{"formula": "manganese disulfide", "sg": "No. 2", "xc": "r2SCAN+rVV10", "remark": "doubtful: the gap is so narrow that the bands may be inverted", "mean electron effective mass [electron masses]": 3.60}
{"formula": "BPS3O", "sg": "No. 1", "xc": "MACE-MPA-0 (machine-learned potential)", "volume [Å³ per atom]": 17.5}
{"formula": "Na2TaNbO6", "sg": "R3", "case": "neutral O vacancy (site 2 of 2), 40-atom cell", "xc": "r2SCAN meta-GGA", "remark": "doubtful: the moment doesn't fit the electron count, so bands are partly filled on this k-mesh", "net spin moment of the cell [μB]": 1.185, "largest spin moment on one atom [μB]": 0.141}
{"formula": "WRu", "sg": "No. 187", "xc": "r2SCAN meta-GGA", "density of states within about 0.4 eV of the Fermi level [states/eV per atom]": 0.813}